Simulation summary

crystal & symmetry & system & method & remark & result & experiment \\
\hline
FeCoNi & P3m1 & - & MACE-MPA-0 (machine-learned potential) & - & shear modulus (Hill average) 65.64 GPa; Young's modulus (Hill average) 173.6 GPa; elastic constant C11 278.2 GPa; elastic constant C12 114.2 GPa; elastic constant C13 92.36 GPa; elastic constant C33 309.9 GPa & FeCoNi (fcc, Fm-3m): shear modulus = 62.1 GPa, Young's modulus = 162.3 GPa (tensile test) \\
Au3CuSn4 & P2/m & - & r²SCAN+rVV10 & doubtful: it includes the strain energy of another functional's geometry & formation energy -0.1 eV/atom & - \\
Bi₂SeTe₂ & - & isolated sheet, 2L, parallel, top-layer Te over bottom-layer Bi & rev-vdW-DF2 & - & calculated band gap 0.6 eV & - \\
SnGeSTe & Pmc2₁ & - & rev-vdW-DF2 & doubtful: the gap is so narrow that the bands may be inverted & electron effective mass 0.35 m_e & - \\
Ni₂PtPdCo₂ & P3m1 & SL with (m, n) = (2, 2) & DFT-PBEsol & - & magnetic moment 0.9 μB/atom & - \\
AlBP₂ & P3m1 & - & DFT-PBEsol & doubtful: the gap is so narrow that the bands may be inverted & electron effective mass 0.28 m_e & - \\
CaSrH₄ & P4/mmm & SL with (m, n) = (1, 1) & DFT-PBEsol & - & formation energy -0.6 eV/atom & - \\
Zn₂HgCdS₂Se₂ & P3m1 & SL with (m, n) = (3, 3) & SCAN & - & hole mass (harmonic mean over directions) 0.342 m_e & - \\